Calculated properties

| formula | symmetry | case | functional | remark | result |
|---|---|---|---|---|---|
| orthorhombic Ru$_{6}$ZrHf$_{5}$ | #65 | (010) face, 13.6 Å film | GAM | - | N(E) within ~0.2 eV of E$_{F}$ 0.521 states/eV per atom |
| AlCu | P21/m | (010) surface, 6.0 Å film | MS-PBEl | - | N(E) within ~0.2 eV of E$_{F}$ 0.436 states/eV per atom |
| cubic GaIrRuCr | #216 | (110) face, 6.3 Å film | BEEF-vdW | not the ground state | N(E) within ~0.2 eV of E$_{F}$ 1.082 states/eV per atom; spin polarization near the Fermi level 38.01 %; highest spin moment of any atom 2.457 Bohr magnetons |
| orthorhombic CuMo$_{5}$Nb$_{6}$ | #71 | (001) face, 13.5 Å film | HSE | - | N(E) within ~0.2 eV of E$_{F}$ 0.691 states/eV per atom |
| hexagonal Sc$_{2}$MgN | #194 | (11$\bar{2}$0) face, 4.8 Å film | r²SCAN+D3(BJ)-ATM | - | N(E) within ~0.2 eV of E$_{F}$ 1.108 states/eV per atom |
| orthorhombic Ni$_{4}$CoFe | #25 | - | r²SCAN | - | N(E) within ~0.2 eV of E$_{F}$ 0.823 states/eV per atom; spin polarization near the Fermi level -64.44 %; highest spin moment of any atom 3.022 Bohr magnetons |
| tetragonal NbSe$_{4}$ | #124 | (100) face, 11.8 Å film | GGA-PBEsol | - | N(E) within ~0.2 eV of E$_{F}$ 0.435 states/eV per atom |
| TaRh5Ga4 | P4/mmm | (110) surface, 8.3 Å film | r²SCAN | - | N(E) within ~0.2 eV of E$_{F}$ 0.491 states/eV per atom |